Computed values

hexagonal RhTi₄C₂Se (P6̄m2, No. 187)
functional: DFT (r2SCAN)
Ti-3d N(EF) per eV per Ti atom: 0.40
Rh-4d N(EF) per eV per Rh atom: 0.40
C-2p N(EF) per eV per C atom: 0.036
Se-4p N(EF) per eV per Se atom: 0.029

tetragonal AgPt₂Ca₃ (P4/mmm, No. 123)
functional: DFT (r2SCAN)
L* (CIELAB colour): 88
CIELAB a*: -1
CIELAB b*: 12
metric chroma C*ab: 12

C12H21ClO3Sn2 (P-1)
functional: r²SCAN+rVV10
tin 5s occupation number per atom: 1.0
Sn 5s-band center vs. VBM (occupied states): -6.07 eV
tin 5p occupation number per atom: 1.3
Sn 5p-band center vs. VBM (occupied states): -3.38 eV
hydrogen 1s occupation number per atom: 0.7
H 1s-band center vs. VBM (occupied states): -5.28 eV

orthorhombic Pt₃Y₂Si₅ (Ibam, No. 72)
functional: DFT (r2SCAN)
mean net atomic charge of Y from Bader analysis: 1.76 e
mean net atomic charge of Pt from Bader analysis: -1.97 e
mean net atomic charge of Si from Bader analysis: 0.48 e